[HSE06 ΔSCF on r2SCAN+rVV10 geometries] hydroxylated (0001) surface of α-Al2O3 with a bridging OH density of 15.3 nm⁻², Al atom (bonded to 3 C, and to O of the surface) of intact adsorbed AlEt3, coverage 0.73 per nm² (remark: not checked against measurements): Al 2p3/2 core-level shift relative to Al bonded to 3 C in gas-phase AlEt3 = -2.31 eV